Calculated properties

monoclinic Sr2ZrSnO6 (Pm) was studied in r2SCAN+rVV10 (remark: doubtful), where its harmonic mean of the directional hole effective masses equals 3.938 m_e.

cinnabar (HgS) (under uniaxial strain of +1.5% in the [0001] direction, other dimensions fixed) was studied in r2SCAN+D3(BJ), where its strain energy per atom equals 0.737 meV atom⁻¹ and its uniaxial tensile stress (negative in compression) equals 0.729 GPa.

HfVB2 (Amm2) was studied in DFT-PBEsol (remark: without LO-TO splitting), where its highest phonon wavenumber at q = 0 (without LO–TO splitting) equals 775 1/cm.

Within rSCAN, orthorhombic YScN2 (Pmmn) (ε_biax = +0.75% in the (001) plane) is found to have a calculated min. direct gap of 0.449 eV.